DFT results

DFT-r2SCAN run on tetragonal NbP (niobium phosphide) (space group No. 109), substrate-free layer, 1.09 nm thick, parallel to the (112) plane, 10 atomic layers, unlike faces with the top one Nb-terminated, with 3.4 N atoms/nm² adsorbed in an ordered layer on the top face (remark: this method missed its lab check on elements' work functions; magnetic here, unlike the bulk, perhaps spuriously) finished: electron work function W, mean of the top and bottom sides = 4.48 eV
rev-vdW-DF2//r²SCAN+rVV10 run on bare Rh(100) following sulfur adsorption, 7.0 × 10¹⁴ cm⁻² S added, 1.15 nm² cell (remark: its electronic state is in doubt; r2SCAN+rVV10 missed its lab check on level shifts; r2SCAN+rVV10's magnetism here may be an artefact) finished: Φ = 5.23 eV, change in work function from the unmodified surface = -0.15 eV
RPBE//r²SCAN+rVV10 run on rearranged bare C54-TiSi₂(001) carrying 3.8 adsorbed S per nm², 1.57 nm² cell (remark: a rebuilt layer, which a real surface needn't reach) finished: Φ = 4.08 eV, change in work function from the unmodified surface = -0.22 eV
DFT-r2SCAN run on hexagonal Ru (ruthenium metal) (space group No. 194), substrate-free layer, 2.99 nm thick, parallel to the (0001) plane, 14 atomic layers, with 7.9 H atoms/nm² adsorbed in an ordered layer on the top face (remark: this method missed its lab check on elements' work functions) finished: electron work function W, mean of the top and bottom sides = 5.04 eV